Formula  Symmetry  System  Theory  Remark  Result
PbLiCsSe2  -  (001)-oriented film, slab thickness of about 10 Å, indexed in the ordered cell, Cs atoms nearest the surface replaced with Rb  HSE06 hybrid DFT  -  electron affinity 2.2 eV
Co3Ag2Al  C2/m  (100) surface, 4.1 Å film  PBEsol+SOC  -  density of states within about 0.2 eV of the Fermi level 1.382 states/eV per atom; largest spin moment on one atom 1.700 μB; largest orbital moment on one atom, in size 0.153 μB
Sr3RuO6  R-3  neutral Sr vacancy, 40-atom cell, from the pure elements  r²SCAN+rVV10  doubtful: it includes the strain energy of another functional's geometry  formation energy 7.8 eV
Pt2AgAuGa4  Pm  -  optPBE-vdW  -  formation energy -0.4 eV/atom
orthorhombic Cd2MgO3 (100) surface  Cmc21  10.5-Å-thick slab  HSE06 hybrid DFT  -  surface energy 0.9 J/m2
Sr2Pt4Si3  C2  neutral Pt-on-Si antisite (4-fold site), 36-atom cell  AM05  doubtful: the cells may differ in a second way, such as a distortion that only some of them made, so their differences needn't come from the stated change  density of states within about 0.4 eV of the Fermi level 0.454 states/eV per atom
tetragonal Al5Rh4Ru (101) surface  P4/mmm  8.7-Å-thick slab  optPBE-vdW  -  density of states within about 0.2 eV of the Fermi level 0.500 states/eV per atom
Ta3Ru  Pm-3n  Mn substituting for Ru, 1 in 8  vdW-DF3-opt2  -  density of states within about 0.4 eV of the Fermi level 0.680 states/eV per atom